DFT results

crystal	symmetry	case	method	result
4H-SiC	P63mc	P on Si's site next to a vacancy of C, 4H polytype, charge +2, spin 1/2, on the quasi-cubic site of C and the quasi-cubic site of Si, about C3v symmetry, nucleus: C with 4 Si at 1.85 to 1.90 Å, 4.87 Å from the atom with the most spin, mean of 3 alike	HSE	carbon-13 contact hyperfine coupling 13.3 MHz; b(¹³C) (where A∥ = a + 2b) 2.91 MHz; Voronoi atomic spin population ρ 0.028 electrons; local s-channel spin population (PAW-sphere projection) 0.002 electrons; p-orbital spin population in the atom's PAW sphere 0.014 electrons
diamond (carbon)	-	substitutional Cu, charge -1, spin 1, about C2v symmetry, nucleus: C with 4 C at 1.53 to 1.55 Å, 3.97 Å from the atom with the most spin, mean of 4 alike	DD-PBE0 on HSE06 geometries	carbon-13 contact hyperfine coupling 12.3 MHz; b(¹³C) (where A∥ = a + 2b) 1.75 MHz; Voronoi atomic spin population ρ 0.026 electrons